Simulation summary

1. tetragonal BeCdS2 [P-4m2]: DFT-r2SCAN shortest Be–S bond length 2.16 angstrom, shortest Cd–S bond length 2.51 angstrom
2. YSc6Zr3 [P21/m]: DFT-r2SCAN shortest Sc–Zr bond length 3.02 angstrom, Sc–Sc nearest-neighbor distance 3.13 angstrom, shortest Y–Sc bond length 3.14 angstrom, Zr–Zr nearest-neighbor distance 3.17 angstrom